Calculated properties

Within TM, Co<sub>3</sub>NiSe<sub>4</sub>S<sub>4</sub> in C2/m, #12 is found to have an electronic density of states near the Fermi level (within about 0.4 eV) of 0.564 states/eV per atom.
Within PBEsol, a lead-on-niobium substitution (PbNb) (5-fold site) in BaNb<sub>4</sub>O<sub>6</sub> in P4/mmm, #123 (sublattice concentration 1/16) is found to have a substitution energy of 5.14 eV.
Within r²SCAN+SOC, a neutral vacant copper site (VCu) (site 1 of 2) in YCuAl<sub>2</sub> in C2/m, #12 (supercell size: 36 atoms) is found to have an electronic density of states near the Fermi level (within about 0.4 eV) of 0.497 states/eV per atom.
A neutral vacant germanium site (VGe) (site 3 of 3) in Sn<sub>2</sub>Ge<sub>3</sub>SeTe<sub>4</sub> in Cm, #8 (30-atom cell, chemical potentials of the pure elements) was studied in r²SCAN+rVV10, where its formation energy E<sub>f</sub> equals 0.21 eV.